DFT results

## rutile GeO2 (P42/mnm), vanadium (V, which isn't a vacancy) on Ge's site, charge 0, spin 1/2, about D2h symmetry, nucleus: Ge with 6 O at 1.87 to 1.92 Å, 2.89 Å from the atom with the most spin, mean of 2 alike
PBEsol on HSE06 geometries results
quadrupole coupling eQVzz/h of ⁷³Ge: -17.3 MHz
net spin on the atom (in its Voronoi cell): 0.014 electrons